According to MACE-MPA-0+D3(BJ) (machine-learned potential), HfSnPtS2Se4 [Cm] has an atomic volume of 22.6 Å³/atom.
At the PBEsol level, scandium silver hafnium sulfide (ScAgHfS<sub>4</sub>) [Imma] shows an atomic volume of 21.1 Å³/atom.
At the SevenNet-l3i5 (machine-learned potential) level, AlGaGe<sub>2</sub>O<sub>7</sub> [Cc] shows an atomic volume of 12.2 Å³/atom.
According to HSE06, Mg<sub>2</sub>ZnAl<sub>3</sub>Sb<sub>3</sub>Te<sub>3</sub> [Cm] has an atomic volume of 30.7 Å³/atom.